Hf2ZrSiO8 in I-4 by r2SCAN+D3(BJ) (remark: doubtful: it includes the strain energy of another functional's geometry) -> energy relative to the composition-weighted average of Zr<sub>3</sub>SiO<sub>8</sub> and Hf<sub>3</sub>SiO<sub>8</sub> in their I-42m forms -0.059 meV/atom